{"compound": "Bi5Sb3", "space_group": "R3m", "system": "uniaxial [11-20] strain of -1.6%", "method": "GGA-PBE", "strain-induced change in total energy [meV atom⁻¹]": 1.492, "σ_uniaxial (tensile > 0) [GPa]": -0.865}
{"compound": "Na4Ag4Se2TeS", "space_group": "I4mm", "system": "+0.8% uniaxial strain along [100]", "method": "MACE-MPA-0 (machine-learned potential)", "strain-induced change in total energy [meV atom⁻¹]": 0.127, "σ_uniaxial (tensile > 0) [GPa]": 0.222}
{"compound": "Zn3CdTe4", "space_group": "P3m1", "system": "+1.2% (0001) biaxial strain", "method": "bond-order (force field)", "strain-induced change in total energy [meV atom⁻¹]": 1.965, "mean in-plane stress σ∥ (positive = tensile) [GPa]": 0.889}
{"compound": "SnGeTe2", "space_group": "P4/mmm", "system": "+3% (001) biaxial strain", "method": "SCAN", "strain-induced change in total energy [meV atom⁻¹]": 20.65, "mean in-plane stress σ∥ (positive = tensile) [GPa]": 3.550}